Computed values

TaV2 Laves phase (Fd-3m, cubic), -1% uniaxial strain along [110] | HISS (remark: without LO-TO splitting) | top zone-centre optical mode: 299 cm-1
Zn6Se2TeS3 (P1, triclinic) | r²SCAN (remark: without LO-TO splitting) | top zone-centre optical mode: 313 cm-1
Na2TeO4 (I4/mmm) | r²SCAN (remark: without LO-TO splitting) | top zone-centre optical mode: 767 cm-1
KCuO (I4/mmm), +1.5% biaxial strain in the (001) plane | r²SCAN (remark: without LO-TO splitting) | top zone-centre optical mode: 595 cm-1
GeSiCSn (Cc), at 5 GPa | r²SCAN (remark: without LO-TO splitting) | top zone-centre optical mode: 777 cm-1
Ca2SrI6 (P-62m, hexagonal) | r²SCAN (remark: without LO-TO splitting) | top zone-centre optical mode: 143 cm-1
Ni2AuSn (Fm-3m, cubic) | HSE (remark: without LO-TO splitting) | top zone-centre optical mode: 199 cm-1
V4W (R-3m), at 12 GPa | r²SCAN (remark: without LO-TO splitting) | top zone-centre optical mode: 291 cm-1
SrAg2S2 (P-3m1, trigonal) | PET-MAD-S 1.6 (machine-learned potential) (remark: without LO-TO splitting) | top zone-centre optical mode: 248 cm-1
Sn5SSe2Te2 (R3m, rhombohedral) | r²SCAN (remark: without LO-TO splitting) | top zone-centre optical mode: 197 cm-1
VTaGe4 (C2/m, monoclinic), at 20 GPa | HSE12s (remark: without LO-TO splitting) | top zone-centre optical mode: 319 cm-1
Nb4S5Se3 (P3m1) | GFN1-xTB (tight binding) (remark: without LO-TO splitting) | top zone-centre optical mode: 355 cm-1